Calculated properties

GeSe3 [P2_1/m, no. 11] was studied in HSEsol, where its calculated smallest direct gap equals 0.390 eV. Within TM, niggliite (PtSn) is found to have a calculated band gap of 0.00 eV. In the lab, it shows a band gap of 0 eV (B8_1, a metal, no gap). Ni3PtPd3Al [C2/c, no. 15] was studied in EAM (force field), where its volume equals 13.6 Å³/atom. Co3Ga [Fm-3m, no. 225] was studied in LAK, where its formation energy equals -0.11 eV/atom. Within HSE06 hybrid DFT, Pd6SbTe2 [I4mm, no. 107] (under 10 GPa pressure) is found to have a density of states within about 0.2 eV of the Fermi level of 0.350 states/eV per atom. Within PET-MAD-S 1.6 (machine-learned potential), K3RbCl8F4 [I4/mmm, no. 139] is found to have a volume of 25.1 Å³/atom. Within GGA-PBEsol, SrFe2Se6 [P-31m, no. 162] (under 1 GPa pressure) (remark: doubtful: the cells may differ in a second way, such as a distortion that only some of them made, so their differences needn't come from the stated change) is found to have a density of states within about 0.2 eV of the Fermi level of 0.743 states/eV per atom, a spin polarisation near the Fermi level of -40.58 % and a largest spin moment on one atom of 1.458 μB. Within optB86b-vdW, Sn3S2Te [P-3m1, no. 164] is found to have a calculated band gap of 0.00 eV. KBrF6 [R-3m, no. 166] was studied in PET-MAD-S 1.6 (machine-learned potential), where its elastic constant C44 equals 7.24 GPa, its Poisson's ratio (Hill average) equals 0.287, its longitudinal speed of sound in a polycrystal equals 3.289 km/s, its transverse speed of sound in a polycrystal equals 1.796 km/s and its elastic Debye temperature equals 242.2 K. YCr2AlO6 [R3, no. 146] (R3-ordered, unlike-pair fraction 12%) was studied in GGA-PBEsol (remark: not the ground state), where its magnetic moment equals 0.60 μB/atom. CdSc2HfO6 [P-6m2, no. 187] was studied in HSEsol, where its calculated band gap equals 0.00 eV. Within GGA-PBEsol, perovskite KNiF3 [Pm-3m, no. 221] is found to have a volume of 12.6 Å³/atom.